First-principles data

r²SCAN run on PdPt3Ga2 (Pmc21) finished: volume = 14.8 Å³ per atom
r²SCAN run on CaLi₂P₂O₇ (R32) finished: volume = 13.3 Å³ per atom
r²SCAN run on Al₅Sc₃O₁₂ (Ia-3d) finished: volume = 9.9 Å³ per atom
r²SCAN run on Sr3Au3Ga (C2/m) finished: volume = 27.3 Å³ per atom
r²SCAN run on GaCu₂TlS₄ (I-42m) finished: volume = 20.4 Å³ per atom
r2SCAN+U+rVV10 run on Cr₂RbF₁₂ (P1) finished: volume = 13.3 Å³ per atom
r²SCAN run on ZnCo₅Nb₂B₂ (P4/mbm) finished: volume = 10.9 Å³ per atom
r²SCAN run on AlZn₅Ti₆ (Cmmm) finished: volume = 15.4 Å³ per atom